Calculated properties

- non-crystalline In-Zn oxide of metal composition In:Zn = 1:5, O atom (bonded to 2 In and 1 Zn; 3.14 Å from the defect) at an O vacancy holding two H (charge +2; as one H on metal and a hydroxyl; the missing O was bonded to 3 In; nearest metals In at 2.1 Å, In at 2.2 Å, In at 2.9 Å, Zn at 3.5 Å and In at 3.6 Å): HSE06 on r2SCAN geometries (remark: such values missed their lab check; a learned potential made the glass) ¹⁷O quadrupolar coupling constant C_Q 5.58 MHz
- substitutional Cl on the O site in amorphous In-Zn-O (In:Zn = 1:3), site average, E_F at the conduction-band edge, referenced to ½Cl2 and ½O2: HISS (remark: a learned potential made the glass; not checked against measurements; some sites trap no further electrons) defect formation energy E^f[X^q] for q = +1 1.78 eV